Simulation summary

[LAK on r²SCAN geometries] InGaZnO4 (amorphous, low density, 4.75 g/cm³), O atom (bonded to 3 In at 2.08 to 2.12 Å), non-defective cell, melt-quench realization 7 (remark: such values missed their lab check; a learned potential made the glass): ¹⁷O QCC (C_Q) = 4.19 MHz